According to HSE12, Ba5SrLa2Zn8 in I4/mmm has a theoretical band gap of 0.00 eV. According to HSE06+D3, C4Br4S3 in P-1 (biaxially strained by -1.5% in the (010) plane) has a maximum distance from Br to its first-shell neighbors of 2.207 angstrom. At the PBEsol level, Mo3Rh in Pm-3n (biaxially strained by +0.75% in the (110) plane) shows an average volume per atom of 15.1 Å3/atom. According to r2SCAN, CoPd2IrGe8 in C2 has an average volume per atom of 16.2 Å3/atom.